Simulation summary

HfSn4S2Se8 (space group P3m1), P substituting for S (site 2 of 2), 12.5% P | vdW-DF2 | net spin magnetisation per cell 0.965 μ_B | maximum atom-resolved spin moment 0.223 μ_B
GaIr2Ti8 (space group C2/m) | PBEsol | cell volume per atom 15 A^3/atom
Cs2PbCl6 (space group P-3m1) | PBEsol | bulk elastic modulus 12 GPa
Ti4WRu3 (space group P4/mmm), (110) surface, 8.6 Å film | HSE06 (remark: doubtful: it includes the strain energy of another functional's geometry) | specific surface energy 3.0 J m-2
Zr3Au2Zn4 (space group C2/m), (001) surface, 21.0 Å film | PBEsol | density of states N(E) averaged over approximately EF ± 0.2 eV 0.649 states/eV per atom
AlInGa2P3Sb (space group Pm) | PET-OMat-S (machine-learned potential) | longitudinal sound velocity vl (polycrystalline) 5.068 km/s | isotropic aggregate VS 2.874 km/s | θD from elastic constants 328.5 K
BiSbSeTe2 (space group Cm), Sn substituting for Bi (next to 3 Se and 3 Te), 1 in 6 | rev-vdW-DF2 (remark: doubtful: the moment doesn't fit the electron count, so bands are partly filled on this k-mesh) | net spin magnetisation per cell 0.753 μ_B | maximum atom-resolved spin moment 0.085 μ_B
TaMo6 (space group R-3m) | EAM (force field) | softest optical mode frequency at q = 0 (negative if unstable) 138.7 cm^-1
Ir2Tm (space group Fd-3m), calcium-on-thulium substitution (CaTm), substituted fraction x = 1/8 | MACE-MPA-0 (machine-learned potential) | substitutional energy 1.0 eV
L12 CuPd3 | PBEsol | bulk elastic modulus 196 GPa
Sn2SiGe3 (space group P1), phosphorus-on-germanium substitution (PGe) (site 3 of 6), substituted fraction x = 1/12 | r2SCAN (remark: doubtful) | substitutional energy 0.2 eV
Pb7SSe5Te (space group Cm), neutral lead vacancy (VPb) (site 5 of 7), 42-atom supercell, referenced to the pure elements | LDA (remark: doubtful: it includes the strain energy of another functional's geometry) | formation energy 2.3 eV
BiP (space group P2/m), neutral bismuth vacancy (VBi), 32 atoms per supercell | rMS-RPBEl | density of states N(E) averaged over approximately EF ± 0.4 eV 0.280 states/eV per atom
Be3CdZn3S7 (space group R3m), neutral S vacancy (site 6 of 7), 42-atom cell, from the pure elements | TM (remark: doubtful: it includes the strain energy of another functional's geometry) | formation energy 1.3 eV
ordered Sc0.25Ga0.25Al0.5N (space group Pm) | PET-OMat-S+D3(BJ) (machine-learned potential) | formation energy per atom -1.3 eV/atom
Al6C3N2 (space group R-3m), Mo substituting for Al (next to 3 C), 1 in 18 | r2SCAN | a-axis lattice constant 3.276 Å | lattice parameter c 39.95 Å | average distance from the dopant site to its 3 nearest neighbors 1.994 Å | relative variation of the volume per atom 0.662 %